{"compound": "Ba2SrO3", "space_group": "#12", "system": "chemically ordered, C2/m", "method": "DFT-PBEsol", "relative energy vs. Immm ordering [meV per atom]": -0.537}
{"compound": "CsMnBr3", "space_group": "#194", "system": "under biaxial strain of -2% in the (0001) plane", "method": "DFT-PBEsol", "remark": "not the ground state", "CBM effective mass [m₀]": 1.28}